DFT results

Cd1 O3 Sn1 in C2/m / GGA-PBEsol / formation energy -1.41 eV per atom
Nb1 O8 Ta1 V2 in P1̄ / GGA-PBE / formation energy -2.57 eV per atom